Simulation summary

amorphous phase of In-Ga-Zn-O with 2:3:1 cation stoichiometry, O atom (neighbours Ga at 1.80 Å (which has 5 O), In at 2.03 Å (6 O), In at 2.11 Å (6 O); 3.92 Å from the defect) at an O vacancy (charge 0; the missing O was bonded to 1 In, 1 Ga and 2 Zn; nearest metals Ga at 1.3 Å, Zn at 1.8 Å, Zn at 1.9 Å, In at 2.4 Å and In at 3.3 Å) by LAK ΔSCF on r²SCAN geometries (remark: not checked against measurements; a learned potential made the glass) -> ΔBE(O 1s) relative to the O mean in the defect-free film -1.08 eV
amorphous phase of In-Ga-Zn-O with 1:1:4 cation stoichiometry, O atom (neighbours Zn at 1.92 Å (which has 4 O), Zn at 1.97 Å (4 O), Zn at 2.03 Å (3 O), Zn at 2.04 Å (4 O); 3.44 Å from the defect) at an O vacancy (charge 0; the missing O was bonded to 4 Zn; nearest metals Zn at 1.6 Å, Zn at 1.9 Å, Zn at 1.9 Å, Zn at 3.0 Å and In at 3.6 Å) by LAK ΔSCF on r²SCAN geometries (remark: not checked against measurements; a learned potential made the glass) -> ΔBE(O 1s) relative to the O mean in the defect-free film 0.16 eV
rutile TiO2 (P42/mnm), F on O's site next to Mg on Ti's site, charge -1, atom: O with 2 Ti at 1.85 to 1.89 Å and 1 Mg at 2.04 Å, 2.0 Å from the defect by r²SCAN ΔSCF (remark: such values missed their lab check) -> O 1s core-level binding energy shift from the defect-free crystal -0.18 eV, O 1s initial-state CLS vs. defect-free bulk -0.30 eV, screening contribution to the O 1s binding-energy shift with respect to the pristine crystal 0.12 eV
(0001) Al0.25Ga0.75N capped with Al2O3, O atom (bonded to 3 Al at 1.76 to 2.08 Å; 2.8 Å from the defect's centre; 5.1 Å into the amorphous Al2O3 from the interface at the Ga face (0001) of Al0.25Ga0.75N) at an O vacancy (charge 0; 3.6 Å into the amorphous Al2O3 from the interface at the Ga face (0001) of Al0.25Ga0.75N) in a stack by r²SCAN ΔSCF on HSE06 geometries (remark: atoms' shifts narrowly missed their lab check; one small model of the interface; the glass has partly ordered) -> O 1s binding energy shift with respect to the same atom without the defect -0.39 eV
TiN(111) with a complete NH monolayer at the would-be N positions, O atom (bonded to C and Al; accepting an H bond from N) of intact adsorbed AlMe2(OiPr), adsorbed at a surface density of 1.08 × 10¹⁴ per cm² by PBEsol ΔSCF on r²SCAN+rVV10 geometries (remark: not checked against measurements; an idealized termination; the hole is probably overscreened in this small cell) -> core-level O 1s binding-energy shift (relative to O bonded to C and Al in gaseous AlMe2(OiPr), after adding the adsorbate-free surface's work function) -2.99 eV
amorphous phase of In-Ga-Zn-O with 10:1:1 cation stoichiometry, O atom (neighbours In at 2.13 Å (which has 5 O), In at 2.14 Å (5 O), In at 2.29 Å (5 O), In at 2.29 Å (5 O); 2.79 Å from the defect) at an O vacancy (charge +2; the missing O was bonded to 3 In and 1 Zn; nearest metals In at 2.0 Å, Zn at 2.2 Å, In at 2.2 Å, In at 2.9 Å and Zn at 3.1 Å) by LAK ΔSCF on r²SCAN geometries (remark: not checked against measurements; a learned potential made the glass; includes a lasting rearrangement of the glass; without the cell's charged background, about 0.2 eV higher per unit of positive charge) -> ΔBE(O 1s) relative to the O mean in the defect-free film 0.67 eV
aminated m-HfO2(001) with 3.8 bridging NH2/nm² and 3.8 bridging OH/nm², O atom (bonded to N of the surface) of reacted O3 (split into HO2 (with H from the slab, on Hf) and H2NO (with NH2 from the slab, with no bond to the surface)), adsorbed at a surface density of 0.95 × 10¹⁴ per cm² by PBEsol ΔSCF on r²SCAN+rVV10 geometries (remark: not checked against measurements; the surface is metastable, as it has a lower form; other products may be lower; less sure, as electrons probably drifted into a level that the hole pulls down) -> ΔBE(O 1s) vs. O bonded to O in O3(g) -4.59 eV
amorphous Ga-Zn oxide (Ga:Zn = 2:1), O atom (neighbours Ga at 1.83 Å (which has 4 O), Zn at 1.89 Å (3 O), Zn at 2.06 Å (4 O); 3.32 Å from the defect) at an O vacancy (charge 0; the missing O was bonded to 2 Ga and 1 Zn; nearest metals Ga at 1.2 Å, Ga at 1.5 Å, Zn at 2.7 Å, Ga at 3.5 Å and Zn at 3.6 Å) by r²SCAN ΔSCF (remark: not checked against measurements; a learned potential made the glass; includes a lasting rearrangement of the glass) -> ΔBE(O 1s) relative to the O mean in the defect-free film -0.51 eV
Ti3AlC–monoclinic HfO2–Ti3AlC junction with all three layers (001)-oriented, O atom (bonded to 2 Hf at 2.01 to 2.02 Å and 1 Ti at 2.13 Å; 2.9 Å from the defect's centre; 2.1 Å into the monoclinic HfO2(001) from the electrode's outer plane) at interstitial C (0.5 Å outside the electrode's outer plane) in a stack by r²SCAN ΔSCF (remark: atoms' shifts narrowly missed their lab check; one small model of the interface; the stack's own moments are left out; the shift's zero is unsure by a few tenths of an eV) -> O 1s CLS vs. the average BE 3–5.5 Å from the metal in defect-free m-HfO2(001) -0.96 eV
a-In-Ga-O (cation ratio In:Ga = 1:2), O atom (of a hydroxyl; neighbours Ga at 1.81 Å (which has 4 O), Ga at 2.06 Å (4 O); H at 0.981 Å; 0.98 Å from the defect) at interstitial H (charge -1; as a hydroxyl; nearest metals Ga at 2.4 Å, Ga at 2.5 Å, Ga at 2.7 Å, Ga at 2.8 Å and In at 3.2 Å) by r²SCAN ΔSCF (remark: a learned potential made the glass; it may ionize in a larger cell; metals trap two of the electrons, and in HSE06 such forms are almost never as stable as charge +1; without the cell's charged background, about 0.2 eV higher per unit of positive charge) -> ΔBE(O 1s) relative to the O mean in the defect-free film 0.57 eV
amorphous Ga-Zn oxide (Ga:Zn = 1:5), O atom (neighbours Ga at 1.87 Å (which has 4 O), Zn at 1.91 Å (4 O), Zn at 2.02 Å (5 O); 2.56 Å from the defect) at an O vacancy with one H 2.5 Å away (charge -1; as H on metal; the missing O was bonded to 1 Ga and 3 Zn; the metals nearest to the vacant site are Ga at 1.6 Å, Zn at 1.6 Å, Zn at 1.7 Å, Zn at 2.5 Å and Ga at 3.2 Å) by r²SCAN ΔSCF (remark: not checked against measurements; a learned potential made the glass; metals trap two of the electrons, and in HSE06 such forms are almost never as stable as charge +1; without the cell's charged background, about 0.2 eV higher per unit of positive charge) -> ΔBE(O 1s) relative to the O mean in the defect-free film -1.16 eV
amorphous phase of In-Ga-Zn-O with 2:1:2 cation stoichiometry, O atom (of those within 4 Å) whose 1s level changes most at an O vacancy (charge +2) by LAK ΔSCF on r²SCAN geometries (remark: not checked against measurements; a learned potential made the glass; without the cell's charged background, about 0.2 eV higher per unit of positive charge; some sites include a lasting rearrangement of the glass) -> mean O 1s core-level binding-energy shift over 31 sites (relative to the O mean in the defect-free film) 0.38 eV, minimum ΔE_B(O 1s) over 31 sites, referenced to the mean for O in the defect-free film -0.71 eV, maximum ΔE_B(O 1s) over 31 sites, referenced to the mean for O in the defect-free film 1.10 eV, ΔBE(O 1s) vs. the defect-free film's O mean, avg. of the 3 sites bonded to 2 In + 1 Ga 0.46 eV, average O 1s binding energy shift of the 5 O atoms coordinated by 2 In, 1 Ga and 1 Zn, with respect to the O average in the defect-free film 0.56 eV, ΔBE(O 1s) vs. the defect-free film's O mean, avg. of the 3 sites bonded to 2 In + 2 Zn -0.07 eV
heterostructure of Al2O3 on 4H-SiC with (0001) substrate orientation, O atom (bonded to 1 H at 0.96 Å and 2 Al at 1.82 to 1.98 Å; bonded to the added H; 3.2 Å into the amorphous Al2O3 from the interface at the Si face (0001) of 4H-SiC) at interstitial H (charge +1; 4.0 Å into the amorphous Al2O3 from the interface at the Si face (0001) of 4H-SiC) in a stack by HSE06 ΔSCF (remark: atoms' shifts narrowly missed their lab check; one small model of the interface) -> O 1s core-level shift with respect to the mean binding energy in the interior of a-Al2O3 without the defect 2.21 eV
amorphous Ga-Zn oxide (Ga:Zn = 1:1), O atom (neighbours Ga at 1.81 Å (which has 4 O), Zn at 1.89 Å (4 O), Ga at 1.90 Å (3 O); 2.96 Å from the defect) at an O vacancy (charge 0; the missing O was bonded to 1 Ga and 2 Zn; nearest metals Ga at 1.5 Å, Zn at 1.8 Å, Zn at 2.1 Å, Ga at 2.8 Å and Ga at 3.3 Å) by LAK ΔSCF on r²SCAN geometries (remark: not checked against measurements; a learned potential made the glass) -> ΔBE(O 1s) relative to the O mean in the defect-free film -0.04 eV
a-In-Ga-O (cation ratio In:Ga = 1:5), O atom (of a hydroxyl; neighbours Ga at 1.84 Å (which has 4 O), In at 2.10 Å (6 O); H at 0.987 Å; 0.99 Å from the defect) at interstitial H (charge -1; as a hydroxyl; nearest metals Ga at 2.2 Å, In at 2.6 Å, Ga at 2.8 Å, Ga at 2.8 Å and Ga at 3.1 Å) by LAK ΔSCF on r²SCAN geometries (remark: a learned potential made the glass; metals trap two of the electrons, and in HSE06 such forms are almost never as stable as charge +1; includes a lasting rearrangement of the glass; without the cell's charged background, about 0.2 eV higher per unit of positive charge) -> ΔBE(O 1s) relative to the O mean in the defect-free film 0.63 eV
(001)-oriented monoclinic HfO2 on amorphous SiO2, O atom (bonded to 2 Hf at 1.92 to 2.39 Å and 1 Y at 2.23 Å; bonded to the added Y; 0.8 Å into the monoclinic HfO2 from the interface) at Y on Hf's site (charge -1; 0.9 Å into the monoclinic HfO2 from the interface) in a stack by r²SCAN ΔSCF on HSE06 geometries (remark: atoms' shifts narrowly missed their lab check; one small model of the interface) -> O 1s binding energy shift with respect to the same atom without the defect -0.48 eV
α-cristobalite SiO2(101) with 4.9 single silanols per nm², O atom (in a molecule with no bond to the surface; bonded to S; accepting 2 H bonds from O) of intact adsorbed MeSO3H, coverage 0.61 per nm² by r²SCAN ΔSCF on r²SCAN+rVV10 geometries (remark: not checked against measurements) -> core-level O 1s binding-energy shift (relative to O bonded to S in gaseous MeSO3H, 1.43 Å from its heavy neighbour) -0.50 eV, initial-state part of the O 1s shift (relative to O bonded to S in gaseous MeSO3H, 1.43 Å from its heavy neighbour) 0.45 eV, final-state (screening) part of the O 1s shift (relative to O bonded to S in gaseous MeSO3H, 1.43 Å from its heavy neighbour) -0.95 eV
adsorbate-free Cu(111), O atom (bonded to 3 Cu of the surface) of the adsorbed product of the step OH* → O* + H* (earlier: OH is adsorbed alone), adsorbed at a surface density of 1.14 × 10¹⁴ per cm² by r²SCAN ΔSCF on r²SCAN+rVV10 geometries (remark: not checked against measurements; the product may have lower forms) -> O 1s BE shift from O with 2 bonded H neighbors in H2O vapor (WF of the adsorbate-free surface added) -6.41 eV, O 1s binding-energy shift excluding final-state relaxation, with the pre-adsorption surface work function added (reference: O bonded to 2 H in gas-phase H2O) 0.12 eV, final-state (FS) term of the O 1s CLS (ref. O bound to 2 H in H2O gas, adsorbate-free surface WF added) -6.53 eV
Al2O3 on (001) silicon, O atom (bonded to 3 Al at 1.79 to 1.85 Å; 2.3 Å from the defect's centre; 2.7 Å into the amorphous Al2O3 from the interface) at an O vacancy (charge +2; 2.8 Å into the amorphous Al2O3 from the interface) in a stack by HSE06 ΔSCF (remark: atoms' shifts narrowly missed their lab check; one small model of the interface; includes a wider rearrangement of the stack) -> O 1s binding energy shift with respect to the same atom without the defect 1.73 eV
bare diamond(100), with symmetric dimers (2×1), O atom (in C5H7O2; bonded to 2 C) of reacted acetylacetone (enol) (split into C5H7O2 (on C) and H (on C)), coverage 0.99 per nm² by HSE06 ΔSCF on r²SCAN+rVV10 geometries (remark: not checked against measurements; other products may be lower) -> O 1s binding energy minus that of O bonded to C in gaseous acetylacetone 0.23 eV
amorphous phase of In-Ga-Zn-O with 1:4:1 cation stoichiometry, O atom (neighbours Ga at 1.86 Å (which has 4 O), Ga at 1.87 Å (4 O), In at 2.10 Å (4 O); 2.46 Å from the defect) at interstitial H (charge -1; as H on metal; nearest metals Ga at 1.8 Å, In at 1.9 Å, Ga at 2.8 Å, Ga at 3.0 Å and Zn at 3.2 Å) by r²SCAN ΔSCF (remark: not checked against measurements; a learned potential made the glass; usually not the lowest form at this charge; without the cell's charged background, about 0.2 eV higher per unit of positive charge) -> ΔBE(O 1s) relative to the O mean in the defect-free film -0.47 eV
a-HfO2 on a-InGa3Zn2O8, O atom (bonded to 1 Ga at 1.81 Å and 2 Zn at 1.92 to 1.93 Å; 5.3 Å from the defect's centre; 0.3 Å into the amorphous InGa3Zn2O8 from the interface) at an O vacancy (charge 0; 1.1 Å into the amorphous HfO2 from the interface) in a stack by HSE06 ΔSCF (remark: atoms' shifts narrowly missed their lab check; one small model of the interface) -> O 1s core-level shift with respect to the mean binding energy in the interior of a-InGa3Zn2O8 without the defect -1.02 eV
amorphous SiO2 with an orthorhombic Hf0.5Zr0.5O2(100) overlayer, O atom (bonded to 2 Si at 1.56 to 1.71 Å with an angle of 134°; 1.8 Å from the defect's centre; 5.9 Å into the amorphous SiO2 from the other interface) at an O vacancy (charge +2; 5.8 Å into the amorphous SiO2 from the interface) in a stack by r²SCAN ΔSCF on HSE06 geometries (remark: atoms' shifts narrowly missed their lab check; one small model of the interface; the alloy is an ordered stand-in) -> O 1s binding energy shift with respect to the same atom without the defect 2.83 eV
hydroxyl-covered hexagonal La2O3(0001) bearing 10.0 OH groups per square nanometer, surface O atom (bonded to O and 5 La; 3.5 Å below the adsorbate-free surface's top heavy atom) beside reacted F2 (split into 2 × F (on La)), adsorbed at a surface density of 0.83 × 10¹⁴ per cm² by PBEsol ΔSCF on r²SCAN+rVV10 geometries (remark: its lab check passed, but had no case like this; one of several forms of this termination; the surface is metastable, as it has a lower form; the substrate's O line converged slowly; other products may be lower; a little less sure, as it converged slowly) -> O 1s binding energy shift relative to the substrate peak 3.00 eV
amorphous In-Ga-Zn oxide (In:Ga:Zn = 1:1:2), O atom (of a hydroxyl; neighbours Ga at 2.07 Å (which has 5 O), In at 2.12 Å (4 O); H at 0.979 Å; 0.98 Å from the defect) at interstitial H (charge +1; as a hydroxyl; nearest metals Ga at 2.5 Å, In at 2.6 Å, In at 2.7 Å, Ga at 2.9 Å and Zn at 3.0 Å) by LAK ΔSCF on r²SCAN geometries (remark: a learned potential made the glass; without the cell's charged background, about 0.2 eV higher per unit of positive charge) -> ΔBE(O 1s) relative to the O mean in the defect-free film 1.65 eV
metal-insulator-metal stack of monoclinic (010) ZrO2 with (001) TiN electrodes and an additional oxygen dose of 5.5 × 10¹⁴ atoms/cm², O atom (bonded to 1 Al at 1.71 Å and 2 Zr at 1.99 to 2.74 Å; bonded to the added Al; 2.1 Å into the monoclinic ZrO2(010) from the electrode's outer plane) at Al on Ti's site (1.0 Å outside the electrode's outer plane) in a stack by PBEsol ΔSCF on r²SCAN geometries (remark: atoms' shifts narrowly missed their lab check; one small model of the interface; atoms move off their sites) -> O 1s binding energy shift with respect to the same atom without the defect 0.46 eV, initial-state component of the O 1s CLS vs. the same atom in the defect-free cell -0.31 eV, O 1s ΔBE, final-state part (with defect minus without, same atom) 0.77 eV
a-HfO2 on a-InGaZnO4, O atom (bonded to 3 Hf at 2.10 to 2.19 Å; 2.4 Å from the defect's centre; 2.0 Å into the amorphous HfO2 from the interface) at an O vacancy (charge +2; 3.3 Å into the amorphous HfO2 from the interface) in a stack by HSE06 ΔSCF (remark: atoms' shifts narrowly missed their lab check; one small model of the interface) -> O 1s binding energy shift with respect to the same atom without the defect 0.62 eV
monoclinic zirconia, Nb–Y defect pair (NbZr–YZr), charge 0, atom: O with 1 Nb at 1.89 Å, 1 Zr at 2.20 Å and 1 Y at 2.24 Å, 1.9 Å from the defect by HSE06 ΔSCF on r²SCAN geometries (remark: such values missed their lab check) -> oxygen 1s core-electron binding energy minus its value at the same site in the defect-free lattice 0.19 eV, O 1s core-level binding energy shift relative to the average over O sites in the perfect crystal -0.06 eV
amorphous In-Ga-Zn oxide (In:Ga:Zn = 1:3:6), hydroxyl's O at interstitial H (charge -1; with two electrons trapped on metals) by LAK ΔSCF on r²SCAN geometries (remark: a learned potential made the glass; without the cell's charged background, about 0.2 eV higher per unit of positive charge; some sites may ionize in a larger cell; some sites include a lasting rearrangement of the glass; most sites are probably less stable than at charge +1) -> mean O 1s core-level binding-energy shift over 32 sites (relative to the O mean in the defect-free film) 1.00 eV, minimum ΔE_B(O 1s) over 32 sites, referenced to the mean for O in the defect-free film 0.04 eV, maximum ΔE_B(O 1s) over 32 sites, referenced to the mean for O in the defect-free film 2.24 eV, ΔBE(O 1s) vs. the defect-free film's O mean, avg. of the 7 sites bonded to 1 Ga + 1 Zn 1.03 eV, ΔBE(O 1s) vs. the defect-free film's O mean, avg. of the 9 sites bonded to 1 Ga + 2 Zn 1.34 eV, ΔBE(O 1s) vs. the defect-free film's O mean, avg. of the 3 sites bonded to 1 In + 2 Zn 0.97 eV
bare amorphous Al2O3, O atom (bonded to C) of intact adsorbed CO, coverage 0.90 per nm² by r²SCAN ΔSCF on r²SCAN+rVV10 geometries (remark: not checked against measurements; one small patch, and a learned potential made the glass; less sure, as electrons probably drifted into a level that the hole pulls down) -> O 1s XPS chemical shift referenced to the O atom bonded to C in the free CO molecule -1.04 eV, final-state contribution to the O 1s core-level shift relative to O bonded to C in gas-phase CO -2.55 eV
aluminum arsenide, O–O defect pair (OAs–OAs), charge +2, atom: O with 3 Al at 1.89 to 1.93 Å, part of the defect by PBEsol ΔSCF on r²SCAN geometries (remark: such values missed their lab check; one k-point can split like atoms by about 0.3 eV) -> O 1s BE shift referenced to the oxygen-on-arsenic defect with charge +1 0.25 eV
SiO2 on Si0.75Ge0.25(110) pseudomorphic to Si, O atom (bonded to 2 Si at 1.62 Å with an angle of 132°; 3.3 Å from the defect's centre; 2.4 Å into the amorphous SiO2 from the interface) at a Si dangling bond (backed by three Si, a centre of the Pb family) with added F (charge 0; 0.1 Å into the Si0.75Ge0.25 from the interface) in a stack by HSE06 ΔSCF (remark: atoms' shifts narrowly missed their lab check; one small model of the interface) -> O 1s core-level shift with respect to the mean binding energy in the interior of a-SiO2 without the defect -0.37 eV